Computed values

With r2SCAN, we obtain for GaAlAs2 (P-3m1) a density of states within about 0.4 eV of the Fermi energy of 0.316 states/eV per atom.

With HSE06, we obtain for the Pb_Sb defect in ZrSbSe (C2/m, no. 12) (site fraction 1/10) a density of states within about 0.4 eV of the Fermi energy of 0.157 states/eV per atom.

Calculations on Al2Fe25 (I4/mmm, no. 139) (middle dopant pair) with TM yield a density of states within about 0.4 eV of the Fermi energy of 0.860 states/eV per atom, a spin polarisation of the electronic states near the Fermi level of -26.29 %, a total spin magnetic moment of the cell of 60.75 μ_B and a highest spin magnetic moment among all atomic sites of 2.490 μ_B.

Calculations on Cd substituting for Pd (next to 6 Au and 6 Pd) in Pd5Au6 (C2/m) (1 in 15) with r2SCAN yield a density of states within about 0.4 eV of the Fermi energy of 0.581 states/eV per atom.